r2SCAN gives Ru interstitial in a-As2Se3 (charge 0, mean over cells) (remark: a learned potential made the glass) a Bader charge of Ru at the migration saddle point of 0.29 e, a transition-state total magnetic moment for migration of 1 μB, a d_min(Ru–X), X = any atom, migration saddle point of 2.35 angstrom and a transition-state strain energy of the glass matrix for migration of 2.28 eV.